Simulation summary

planar-constrained hexagonal h-AlN with 16.7% of the cations replaced by Mg and 16.7% by Zr, clamped to the wurtzite phase's (0001) plane at +3% biaxial strain, one quasi-random Al32Mg8Zr8N48 cell / DFT (PBEsol) (remark: not checked against measurements) / ΔE relative to the wurtzite film: 61.5 meV per formula unit
O-doped layered hexagonal Al₀.₇₅Sc₀.₂₅N, held flat, with O on 6.25% of anion sites and 2.08% of cation sites vacant for compensation, clamped to the wurtzite phase's (0001) plane at +1% biaxial strain, one quasi-random Al35Sc12N45O3 cell / DFT-LDA (remark: not checked against measurements) / ΔE relative to the wurtzite film: 175.9 meV per formula unit
planar-constrained hexagonal h-AlN with 8.33% of the cations replaced by Mg and 8.33% by Hf, clamped to the wurtzite phase's (0001) plane at +1% biaxial strain, one quasi-random Al40Mg4Hf4N48 cell / DFT (PBEsol) (remark: not checked against measurements) / ΔE relative to the wurtzite film: 222.6 meV per formula unit
AlN with 6.25% cation-site Zr doping compensated by 2.08% cation-site vacancies in the layered-hexagonal (h-BN-type) phase, layers held planar, clamped to the wurtzite phase's (0001) plane at -2% biaxial strain, one quasi-random Al44Zr3N48 cell / r²SCAN+rVV10 (remark: not checked against measurements) / ΔE relative to the wurtzite film: 471.9 meV per formula unit